compound  case  functional  remark  result
gaseous TaClBr  name: bromochlorotantalum  binary-encounter-Bethe (BEB) theory on Hartree-Fock orbitals with an ωB97M-V threshold  not checked against measurements; a ground state's spin is unsure  total electron-impact ionization cross section at 8 eV 0.000302 Å²; total electron-impact ionization cross section at 10 eV 0.437 Å²; total electron-impact ionization cross section at 12 eV 1.05 Å²; total electron-impact ionization cross section at 15 eV 3.03 Å²
gaseous ZrI3  name: zirconium triiodide  binary-encounter-Bethe (BEB) theory on G0W0 levels//ωB97X-D3(BJ)  not checked against measurements  total electron-impact ionization cross section at 8 eV 0.0162 Å²; total electron-impact ionization cross section at 10 eV 0.283 Å²; total electron-impact ionization cross section at 12 eV 2.63 Å²; total electron-impact ionization cross section at 15 eV 7.21 Å²; total electron-impact ionization cross section at 20 eV 12.7 Å²; total electron-impact ionization cross section at 30 eV 18.6 Å²
gaseous V(NMe2)3  name: tris(dimethylamido)vanadium  binary-encounter-Bethe (BEB) theory on Hartree-Fock orbitals with an ωB97M-V threshold  not checked against measurements  total electron-impact ionization cross section at 8 eV 0.133 Å²
gaseous MgH(NiPr2)  name: (diisopropylamido)hydridomagnesium  binary-encounter-Bethe (BEB) theory on G0W0 levels//ωB97X-D3(BJ)  not checked against measurements  total electron-impact ionization cross section at 8 eV 0.0942 Å²; total electron-impact ionization cross section at 10 eV 0.581 Å²; total electron-impact ionization cross section at 12 eV 1.51 Å²; total electron-impact ionization cross section at 15 eV 4.13 Å²; total electron-impact ionization cross section at 20 eV 9.56 Å²; total electron-impact ionization cross section at 30 eV 17.1 Å²
gaseous Mn(CO)2  name: dicarbonylmanganese  binary-encounter-Bethe (BEB) theory on G0W0 levels//ωB97X-D3(BJ)  not checked against measurements  total electron-impact ionization cross section at 8 eV 0.261 Å²; total electron-impact ionization cross section at 10 eV 0.832 Å²; total electron-impact ionization cross section at 12 eV 1.42 Å²; total electron-impact ionization cross section at 15 eV 2.22 Å²; total electron-impact ionization cross section at 20 eV 4.25 Å²; total electron-impact ionization cross section at 30 eV 7.36 Å²